Calculated properties

Task: estimate the rVV10 result for a (0001) film of Co2Se3 (about 10 Å thick) (remark: doubtful: the cells may differ in a second way, such as a distortion that only some of them made, so their differences needn't come from the stated change).
Answer: work function Φ 4.9 eV

Task: estimate the DFT (PBEsol) result for a (11-20) slab of ordered Cs₀.₅K₀.₅NaTe [#164] (d_slab = 10.7 Å).
Answer: calculated band-gap energy 1.8 eV